Simulation summary

[r²SCAN molecular dynamics] MgO (#225), O recoil, primary knock-on atom with 6 bonds to Mg, given 35.7 eV of kinetic energy along [0.59 -0.85 -1], 46° from head-on with a bonded neighbor, aimed 0.8 Å wide of the Mg atom 3.5 Å ahead, one 184-atom simulation at 0 K: E_pot(t = 2.71 fs) − E_pot(perfect crystal) = 2.03 eV, E_pot(t = 3.8 fs) − E_pot(perfect crystal) = 3.90 eV, E_pot(t = 5.48 fs) − E_pot(perfect crystal) = 7.34 eV, E_pot(t = 8.47 fs) − E_pot(perfect crystal) = 12.18 eV, E_pot(t = 12.52 fs) − E_pot(perfect crystal) = 15.87 eV, E_pot(t = 18.33 fs) − E_pot(perfect crystal) = 14.94 eV
[r2SCAN] antipolar orthorhombic (Pbca) Hf0.5Zr0.5O2 with La on 12.5% of the cation sites, Ge on 6.25% of the cation sites and compensating vacancies on 3.12% of the O sites, stress-free, one quasi-random Hf13Zr13La4Ge2O62 cell (remark: not checked against measurements): shortest axis of the pseudocubic unit cell = 5.112 Å, intermediate pseudocubic lattice parameter = 5.164 Å, longest edge of the pseudocubic cell = 5.279 Å
[rev-vdW-DF2] SiFN(CH3)2* ⟶ SiN(CH3)2* + F* at the Si-terminated (011) facet of PtSi (lattice constants b < a < c) (remark: this method missed its lab check): energy barrier for the surface reaction from the adsorbed initial state = 0.86 eV
[HSE06] Hf_In with added H near the a-HfO2/a-In2O3 interface, at a depth of 3.0 Å in amorphous In2O3 from interface 1 (remark: one site in one model): total spin magnetisation in charge state +4 = 0.00 μ_B
[r²SCAN-D4//ωB97X-D3(BJ)] gas-phase ion-pair formation e⁻ + SiH3(dmp) → SiH2(dmp)⁺ + H⁻ + e⁻, dmp: 3-dimethylaminopropyl (remark: not checked against measurements): thermodynamic threshold (T = 0 K) = 7.30 eV
[transition-state theory on optB88-vdW//r²SCAN+rVV10] dried amorphous SiO2, with strained, exposed Si and 1.4 free OH per nm², GeH4 adsorbed, 1.45 nm² cell, gas at 10 Pa (remark: not checked against measurements; one patch of a glass that a learned potential made; the slab has a lower form): log10 θ_mol,eq (fractional, non-reactive) at 250 °C = -6.7
[RPBE on r²SCAN+rVV10 geometries] isolated Mg atom on suspended single-layer h-BN with a V_B defect whose 3 nearest-neighbour atoms are replaced by O (remark: not checked against measurements): penetration barrier through the sheet from the landing site = 2.77 eV
[harmonic transition-state theory on r²SCAN+rVV10//rev-vdW-DF2] the reaction Ru(C2H5)(CO)* → Ru(C2H5)* + CO* on Ru(0001) (remark: the same calculation in rev-vdW-DF2 missed its lab check on barriers): decadic logarithm of the forward rate coefficient in s⁻¹ at 200 °C = 9.9, decadic logarithm of the forward rate coefficient in s⁻¹ at 300 °C = 10.5, decadic logarithm of the forward rate coefficient in s⁻¹ at 400 °C = 10.9, log10 of the backward rate constant in site⁻¹ s⁻¹ at 300 °C and unit coverages = 9.1
[a collision-limit estimate on r²SCAN-D4//PBE0-D3(BJ)] gas-phase reaction YCl2(OSiMe3) → YCl2 + OSiMe3 (remark: not checked against measurements): log10 k∞ (s⁻¹), upper bound, 200 °C = -41.4, log10 k∞ (s⁻¹), upper bound, 300 °C = -30.9, log10 k∞ (s⁻¹), upper bound, 400 °C = -23.5
[transition-state theory on rev-vdW-DF2 with r²SCAN+rVV10's prefactor] single Si atom adsorbed on clean TiN(100) (remark: the same calculation in r2SCAN+rVV10 missed its lab check on barriers): rate constant k_hop(25 °C) per path, easiest direction = 0.0072 s⁻¹, rate constant k_hop(100 °C) per path, easiest direction = 6.4 s⁻¹, rate constant k_hop(250 °C) per path, easiest direction = 15000 s⁻¹, rate constant k_hop(400 °C) per path, easiest direction = 1.1e+06 s⁻¹
[RPBE//rev-vdW-DF2] elementary step IrCl(CO)3* + AlI3* → Ir(CO)3* + AlClI3* on Al/Ir-terminated IrAl(110) (remark: this method puts whole depositions too far uphill; a bond is so stretched that an adsorbate may be little more than its pieces): reaction energy for separately adsorbed reactants and products = -0.91 eV
[PBEsol ΔSCF on r²SCAN+rVV10 geometries] am-Al2O3 with a surface OH concentration of 7.2 per nm², surface Al atom (bonded to 5 O, and to N of the adsorbate; 1.9 Å below the adsorbate-free surface's top heavy atom) beside intact adsorbed HNMe2, 0.90 nm⁻² coverage (remark: one small patch, and a learned potential made the glass; the surface is metastable, as it has a lower form; its calibration, in a metal, may not carry over): Al 2p3/2 binding energy (referenced to the vacuum level of the adsorbate-free surface, calibrated to one measured line) = 79.44 eV